Within rev-vdW-DF2//r2SCAN+rVV10, AlEt3 adsorbed on Si0.5Ge0.5(100)-(2×1), with one Cl on each dimer atom (associative (non-dissociative) adsorption at 0.82 nm⁻²) (remark: not checked against measurements; one random arrangement of the alloy; counts from the monomer, though the vapour can be largely dimers; at best metastable, as a reacted form is lower in r2SCAN+rVV10) is found to have an E_slab+ads − E_slab − E_ads,free of -0.55 eV.